{"compound": "Mg2ScNbO6", "space_group": "R3", "method": "DFT-PBEsol", "Debye characteristic temperature from elastic data [K]": 659.8}
{"compound": "half-Heusler TiPtGe", "space_group": "F-43m", "system": "-0.8% biaxial strain in the (001) plane", "method": "DFT-HSE06", "atomic volume [Å^3/atom]": 17.3}
{"compound": "MoN2F4", "space_group": "P-1, triclinic", "system": "-0.8% [100] uniaxial strain", "method": "r2SCAN+rVV10", "min. optical phonon freq. at Γ (imag. as negative) [cm-1]": 33.26}
{"compound": "CdSiP2", "space_group": "I-42d, tetragonal", "method": "DFT-r2SCAN", "remark": "without LO-TO splitting", "top zone-centre optical mode [cm-1]": 479}
{"compound": "Pb6GeSn5", "space_group": "P3m1", "method": "MS-B86bl", "calculated bandgap energy [eV]": 0.00}
{"compound": "Hf2IrAl3", "space_group": "R-3m, rhombohedral", "method": "DFT-PBEsol", "bulk modulus B0 [GPa]": 162}
{"compound": "Ga4N3P", "space_group": "P3m1", "method": "DFT-HSE06", "atomic volume [Å^3/atom]": 13.3}
{"compound": "AgCdVSO3", "space_group": "P1, triclinic", "method": "DFT (LDA)", "remark": "doubtful: it includes the strain energy of another functional's geometry", "enthalpy of formation [eV atom⁻¹]": -1.45}
{"compound": "Pd2InMg", "space_group": "Fm-3m, cubic", "method": "DFT-PBEsol", "enthalpy of formation [eV atom⁻¹]": -0.67}
{"compound": "B2 CoGa", "method": "PET-OMat-S (machine-learned potential)", "enthalpy of formation [eV atom⁻¹]": -0.27, "lab value": "formation enthalpy -71 kJ/mol, or -0.37 eV/atom (B2)"}
{"compound": "ZnO2", "space_group": "Pa-3", "system": "+1% biaxial strain in the (001) plane", "method": "DFT-r2SCAN", "strain energy [meV per atom]": 1.534, "average in-plane stress (σxx + σyy)/2 (tensile > 0) [GPa]": 2.491}
{"compound": "γ-H2CdO2", "method": "DFT-r2SCAN", "min. optical phonon freq. at Γ (imag. as negative) [cm-1]": 71.43, "average high-frequency dielectric constant": 3.225, "long-wavelength index of refraction (isotropic average)": 1.796, "lab value": "H2CdO2 (P-3m1): refractive index 1.7 (at 589 nm, along c)"}
{"compound": "HfCo5", "space_group": "Cmmm, orthorhombic", "method": "DFT-PBEsol", "min. optical phonon freq. at Γ (imag. as negative) [cm-1]": 111.7}
{"compound": "TiCu2Al", "space_group": "Fm-3m, cubic", "system": "biaxially strained by +1% in the (110) plane", "method": "HISS", "near-Fermi-level density of states (DOS, window half-width ≈ 0.2 eV) [states/eV per atom]": 0.320, "average electron speed at the Fermi level [10⁵ m/s]": 6.790, "strain energy [meV per atom]": 2.404, "average in-plane stress (σxx + σyy)/2 (tensile > 0) [GPa]": 2.757}
{"compound": "Li2PtO3", "space_group": "C2/m", "system": "+2.25% uniaxial strain along [100]", "method": "DFT-PBEsol", "min. optical phonon freq. at Γ (imag. as negative) [cm-1]": 108.1, "average high-frequency dielectric constant": 5.506, "long-wavelength index of refraction (isotropic average)": 2.347}
{"compound": "cinnabar HgTe", "method": "sX-LDA", "calculated minimum direct band gap [eV]": 1.028, "lab value": "HgTe (F-43m): band gap 0.0 eV (300 K)"}